DFT results

Mn2AlCr3S8 (space group R-3m) by G₀W₀@HSE06 → least direct gap within one spin by G0W0 from HSE06 3.07 eV, splitting of the conduction edge between the spins by G0W0 from HSE06 0.00 eV, band gap by G0W0 from HSE06 2.88 eV, splitting of the valence edge between the spins by G0W0 from HSE06 0.00 eV
scandium titanium nitride ScTi2N3 (space group P-3m1, No. 164) by r2SCAN, at 300 K with vibrations → volume at 300 K with vibrations by r2SCAN 10.13 Å³ per atom
Ge5Te6 (space group R-3m, No. 166) by rev-vdW-DF2 → density 6.22 g/cm³, energy above competing phases 16 meV/atom, states at Fermi level 0.59 per eV per atom
Sr2Te3 (space group P-1) by derived from diffusion Monte Carlo on cohesion (with LDA's fixed nodes) and from the RPA on formation and cohesion (on r2SCAN's orbitals) → shortfall of the RPA's cohesive energy 0.23 eV per atom
Ge3Mg2O8 (space group C2/m, No. 12) by r²SCAN → formation energy -2.2 eV/atom
yttrium hafnium nitride Y3HfN4 (space group C2/m, No. 12) by r²SCAN → bulk modulus 194 GPa
B2K2O6Zr (space group R-3m, No. 166) by HSE → calculated least direct gap 5.30 eV
pyrochlore Hg2O7Ru2 by PBEsol+DMFT at 600 K → magnetic ions' share of the states at the poorer edge of the gap by DMFT, taken as 0 if there is no gap or a wide band sets it 0.00 %